Calculated properties

BEEF-vdW on rescaled rev-vdW-DF2 geometries gives subsurface interstitial S under the stepped Rh(211) surface (1.4 S atoms/nm², most stable site 2.15 to 4.3 Å deep) (remark: the same calculation in rev-vdW-DF2 missed its lab check on pure metals; metastable, as a structure with a displaced host atom lies lower) a ΔE_abs of S vs. gas-phase H2S − H2 (negative = exothermic) of 1.87 eV and a relative energy vs. surface S of 4.17 eV.